RuPtNi2Al4 [P4/mmm]; r2SCAN meta-GGA; lattice constant a: 4.170 Å; lattice constant c: 5.845 Å
CsCl-type RhIn [Pm-3m]; DFT-LDA; density of states within about 0.4 eV of the Fermi level: 0.496 states/eV per atom
SrPd2Sb [Pmmn]; r2SCAN meta-GGA; lattice constant a: 4.671 Å; lattice constant b: 7.135 Å; lattice constant c: 5.696 Å; density: 7.388 g/cm³; mean distance to the nearest neighbour: 2.795 Å; mean distance from Sb to its 6 nearest neighbours: 2.726 Å
(110) MgHf2Zr surface [P4mm], 6.6-Å-thick slab; HSE06 hybrid DFT (remark: doubtful: it includes the strain energy of another functional's geometry); surface energy: 1.66 J/m²
B2 PdCu [Pm-3m]; HSE06 hybrid DFT; density of states within about 0.4 eV of the Fermi level: 0.419 states/eV per atom
Nb4W2C5 [C2]; SevenNet-l3i5 (machine-learned potential); energy of formation: -0.33 eV per atom
Mg2NiAg [Fm-3m]; mBEEF; density of states within about 0.4 eV of the Fermi level: 0.409 states/eV per atom
(100) YCuOSe surface [P4/nmm], 7.7-Å-thick slab; r2SCAN meta-GGA; electron affinity: 2.25 eV
Sr3Ti2RhO9 [P-3m1], Fe substituting for Ti, site fraction 1/6; v2-sregTM (remark: doubtful: the result may owe much to the strain of another method's geometry); density of states within about 0.4 eV of the Fermi level: 0.260 states/eV per atom; spin polarisation near the Fermi level: -50.03 %; net spin moment of the cell: 4.982 μB; largest spin moment on one atom: 1.930 μB
VPd2Au2 [I4/mmm]; DFT (PBEsol); density of states within about 0.2 eV of the Fermi level: 0.862 states/eV per atom; shear modulus (Hill average): 55.70 GPa; Young's modulus (Hill average): 152.5 GPa; elastic constant C11: 317.5 GPa; elastic constant C12: 116.1 GPa; elastic constant C13: 156.3 GPa
In8Se, (100) film, about 11 Å thick; DFT (PBEsol); lattice constant a: 3.594 Å; lattice constant b: 11.28 Å; mean distance to the nearest neighbour: 3.107 Å; height between the outermost atoms: 9.194 Å
Sr2PtI [P2_1/m]; r²SCAN+D3(BJ); density of states within about 0.4 eV of the Fermi level: 0.396 states/eV per atom
Rh2CuGe [Fm-3m], Ir substituting for Rh, site fraction 1/16; HSE06 hybrid DFT; substitution energy: 0.70 eV
Fe8Co2Si [C2/m]; OFR2 (remark: doubtful: it includes the strain energy of another functional's geometry); energy of formation: -0.10 eV per atom
(0001) RbMo3Se3 surface [P6_3/m], 8.9-Å-thick slab; HSE06 hybrid DFT; electron affinity: 4.03 eV
Sr2MgIr4Sb3 [P-4m2], Sn substituting for Sb (5-fold site), site fraction 1/12; HSE06 hybrid DFT; substitution energy: 0.21 eV
Ta3W2Mo2P7 [P3m1], Ti substituting for W (site 1 of 2), site fraction 1/6; MACE-MPA-0 (machine-learned potential); substitution energy: -1.89 eV
Zr4Ti4Zn4Ga3Si [I222]; PET-MAD-S 1.6 (machine-learned potential); shear modulus (Hill average): 55.82 GPa; Young's modulus (Hill average): 143.1 GPa; highest zone-centre vibration of the computed cell: 320.1 cm⁻¹; energy of mixing from ZrTiZnGa and ZrTiZnSi in the I-4m2 structure: -3.321 meV/atom; Poisson's ratio (Hill average): 0.282; longitudinal speed of sound in a polycrystal: 5.304 km/s
(11-20) LiAgC2 surface [P-6m2], 5.6-Å-thick slab; HSE06 hybrid DFT; theoretical smallest direct gap: 3.297 eV
GdV4Mn3O12 [Im-3], neutral vanadium monovacancy, 40 atoms per supercell, pure elements as reference; r2SCAN meta-GGA (remark: doubtful: it includes the strain energy of another functional's geometry); defect formation energy: 3.90 eV
GaAlSb2 [I-42d], Hg substituting for Al, 1 in 10; PET-OMat-S (machine-learned potential); substitution energy: 0.72 eV
BaPtGe [P213], K substituting for Ba, 25% K; optB88-vdW; density of states within about 0.4 eV of the Fermi level: 0.429 states/eV per atom
ZrTiSi, film, in (001) orientation,, ~7 Å thick, indexed on the ordered crystal's axes, outermost Zr replaced by Nb; MS-PBEl; density of states within about 0.2 eV of the Fermi level: 0.861 states/eV per atom
Ca3Rh8In [R3m], Pt substituting for Rh (site 2 of 4), site fraction 1/32; HSE06 hybrid DFT; substitution energy: -0.95 eV